Within DFT-PBE, a neutral As interstitial in In3PAs2 [I-4m2] (under -1.5% of biaxial strain in the (001) plane, 30-atom cell, from the pure elements) (remark: doubtful: it includes the strain energy of another functional's geometry) is found to have a ΔEf of 3.03 eV.